Computed values

* brookite titania [Pbca], (010)-oriented surface, 9.2 Å thin film: r2SCAN (remark: doubtful: it includes the strain energy of another functional's geometry) surface formation energy 1.2 J/m2 [measured: TiO2 (brookite, Pbca): mean surface energy = 1 J/m² (calorimetry)]